When Mn3Ag4O8 (R32) is calculated with r²SCAN+U shifted to the HSE06 gap, the calculated absorption edge offset above Eg is 0.32 eV, the direct optical absorption onset E_onset at 10 μm⁻¹ is 2.84 eV, the direct optical absorption coefficient α at λ = 589 nm is 0.38 per μm and the maximum theoretical PV efficiency for a 0.5-micrometer-thick absorber (direct absorption only) is 15.3 %.
When Sc5CAs2 (Pbam) is calculated with DFT (r2SCAN), the lightness (L*) is 62, the colour parameter a* is 7, the CIELAB b* is -10 and the metric chroma C*ab is 12.
When Pt2IrRh (P4mm) is calculated with DFT (r2SCAN), the B0 is 296 GPa.
When PtSr2I (P21/m) is calculated with r²SCAN+rVV10, the calculated E_gap is 0.00 eV.
We ran hybrid DFT (HSE06) on RuYCa2O6 (Pc) and found that its calculated E_gap is 2.89 eV.
When Zn4NbTi5 (P4/mmm) is calculated with DFT (r2SCAN), the B0 is 115 GPa.
When Ga2SiS (I-42d) is calculated with DFT (r2SCAN), the gallium electric field gradient (Vzz) is -16.1 ×10²¹ V/m², the asymmetry parameter of the electric field gradient at Ga is 0.42, the Ga NQCC (absolute value) is 66.7 MHz, the highest Ga NQR frequency is 34.3 MHz, the silicon electric field gradient (Vzz) is -0.181 ×10²¹ V/m² and the asymmetry parameter of the electric field gradient at Si is 0.00.
When C5H15NO6P2 (P-1) is calculated with r²SCAN+rVV10, the E(VB) − E(VB−1) is 0.10 eV.
We ran r²SCAN shifted to the HSE06 gap on MgGeN2 (Cm) and found that its long-wavelength refractive index is 2.14, its optical dielectric constant is 4.57, its index of refraction n for 589 nm light is 2.20, its Δn(λ → ∞) is 0.028, its 589 nm birefringence is 0.038 and its Abbe coefficient is 22.
We ran r²SCAN shifted to the HSE06 gap on Ba3In2O5F2 (I4/mmm) and found that its direct optical absorption onset E_onset at 1 μm⁻¹ is 4.30 eV, its calculated absorption edge offset above Eg is 1.08 eV, its direct optical absorption onset E_onset at 10 μm⁻¹ is 5.56 eV, its direct optical absorption coefficient α at λ = 589 nm is 0.00 per μm and its maximum theoretical PV efficiency for a 0.5-micrometer-thick absorber (direct absorption only) is 0.0 %.
We ran DFT (r2SCAN) on MgSc5 (Cm) and found that its shear modulus is 28.0 GPa, its Young's modulus (Y) is 71.4 GPa, its negative ratio of transverse to axial strain is 0.28, its theoretical density is 2.81 g/cm^3, its bulk modulus −V(∂P/∂V) is 53.1 GPa and its universal elastic anisotropy index is 0.25.
When FeMoO4 (C2) is calculated with r²SCAN+U, the TN is 16 K, the mean-field transition temperature TMF is 64 K and the Weiss temperature θW is -36 K. Experiment gives FeMoO4 (high-pressure modification (triclinically distorted NiWO4 type), P-1) a Néel temperature of 45 K (magnetic susceptibility and Mössbauer).
When CuTi5Sb3 (P63/mcm) is calculated with DFT (r2SCAN), the antimony 5p occupation number per atom is 3.7 and the DOS-weighted average of E − EF over occupied Sb 5p states is -3.96 eV.
We ran hybrid DFT (HSE06) on Al4SnSe7 (Pmn21) and found that its calculated E_gap is 3.07 eV.
We ran DFT (r2SCAN) on Ag4CuS2 (R-3m) and found that its unscreened free-carrier plasma energy ħω_p is 3.46 eV, its lowest bare plasma energy over all polarisations is 3.25 eV, its lowest-energy plasmon is 0.98 eV, its spectral width of the transmission window above the plasmon is 0.00 eV, its fraction of incident sunlight absorbed by an opaque specimen is 66 % and its visible light transmittance of a 10 nm film is 48 %.
We ran DFT (r2SCAN) on AgTi2N (R-3m) and found that its titanium electric field gradient (Vzz) is 2.53 ×10²¹ V/m², its asymmetry parameter of the electric field gradient at Ti is 0.00, its Ti NQCC (absolute value) is 15.1 MHz, its highest Ti NQR frequency is 3.24 MHz, its silver electric field gradient (Vzz) is -9.00 ×10²¹ V/m² and its asymmetry parameter of the electric field gradient at Ag is 0.00.